First-principles data

We ran PBEsol on HSE06 geometries on the mean line of the regular Si atoms inside the amorphous SiO2 in a stack of SiO₂ on unstrained Si₀.₇₅Ge₀.₂₅(001) (remark: one small model of the interface; the alloy is an ordered stand-in; the frozen core made Si's shifts 12% too large in test molecules) and found that its standard deviation of the initial-state Si 2p core-level shift across atoms is 0.19 eV.
When the mean line of the regular Si atoms inside the amorphous SiO2 on the channel's lower face in a stack of Si(001)/SiO₂/HfO₂ stack is calculated with PBEsol on HSE06 geometries (remark: one small model of the interface; the frozen core made Si's shifts 12% too large in test molecules), the standard deviation of the initial-state Si 2p core-level shift across atoms is 0.54 eV.
When the mean line of the regular Si atoms inside the amorphous SiO2 in a stack of SiO₂ on unstrained Si₀.₅Ge₀.₅(001) is calculated with PBEsol on HSE06 geometries (remark: one small model of the interface; the alloy is an ordered stand-in; the frozen core made Si's shifts 12% too large in test molecules), the standard deviation of the initial-state Si 2p core-level shift across atoms is 0.20 eV.
When the mean line of the regular Si atoms inside the amorphous SiO2 in a stack of SiO2 on 3C-SiC(001) is calculated with PBEsol on HSE06 geometries (remark: one small model of the interface; the frozen core made Si's shifts 12% too large in test molecules), the standard deviation of the initial-state Si 2p core-level shift across atoms is 0.20 eV.